Simulation summary

According to PBEsol ΔSCF on r²SCAN+rVV10 geometries, a surface Zn atom (bonded to 3 O and 2 F; 1.4 Å below the adsorbate-free surface's top heavy atom) beside intact adsorbed aniline on fluorinated wurtzite ZnO(10-10) with 11.9 F per nm² (coverage 0.75 per nm²) (remark: its lab check passed, but had no case like this; the surface is metastable, as it has a lower form; a bond of the surface opens) has a core-level Zn 2p3/2 binding-energy shift (relative to the substrate's own line) of 0.10 eV.